Simulation summary

The band of the antisymmetric C-H stretch of CH3 bonded to N (the lower in wavenumber of 2 such; 7 modes per cell) at the reacting site before the step O-Mo(NMe2)3* → O-MoH(NMe2)2* + MeN=CH2 (earlier: Mo(NMe2)4 binds at O-H and loses NMe2 as HNMe2) on α-cristobalite SiO₂(101) surface with 4.9 single silanol groups per nm² (1.6 nm² surface cell) was studied in DFT-PBEsol (remark: not checked against measurements), where its IR intensity per cell with the field normal to the surface equals 49 km/mol.